First-principles data

HSE06 band edges on the r2SCAN+rVV10 line-up run on short-circuited metal-ferroelectric-metal capacitor of P4mm PbTiO3(001) with SrO-terminated SrRuO3(001) as the metal, 17 cation planes thick, ending in TiO2, cubic perovskite SrRuO3 strained to fit the film, abrupt single-domain model, with Zr in place of all the outermost cations at its top interface, polarized away from the top interface (remark: this method missed its lab check; sensitive to spin; carriers spilled into the film in r2SCAN+rVV10, so barriers and fields reflect a pinned band edge, not the interface) finished: n-type SBH (polarization away from the interface) = 1.46 eV, electron barrier Φ_e at the interface with positive bound polarization charge = 0.11 eV, hole barrier Φ_h at the interface with negative bound polarization charge = 1.41 eV, p-type Schottky barrier with polarisation pointing towards the interface = 2.77 eV